Compound, System, Functional, Remark, Result
gaseous SnF2(OH), name: difluoro(hydroxo)tin, r²SCAN-D4//ωB97X-D3(BJ), not checked against measurements, vertical ionization energy 10.31 eV; adiabatic IP 9.46 eV; vertical electron affinity 2.84 eV; adiabatic EA 3.57 eV; vertical detachment energy of the anion 4.03 eV
gaseous SnFBr, name: bromofluorotin, ωB97M-V//ωB97X-D3(BJ), not checked against measurements, vertical ionization energy 10.23 eV; adiabatic IP 10.10 eV; vertical electron affinity 1.22 eV; adiabatic EA 1.43 eV; vertical detachment energy of the anion 1.56 eV
gaseous Hguan, "name: N,N'-diisopropyl-N'',N''-dimethylguanidine", B2GP-PLYP-D3(BJ)//ωB97X-D3(BJ), -, vertical ionization energy 7.99 eV; adiabatic IP 7.14 eV
gaseous InMe(nBu), name: butyl(methyl)indium, r²SCAN-D4//ωB97X-D3(BJ), not checked against measurements, vertical ionization energy 6.56 eV; adiabatic IP 5.57 eV; vertical electron affinity 0.70 eV; adiabatic EA 1.20 eV; vertical detachment energy of the anion 1.37 eV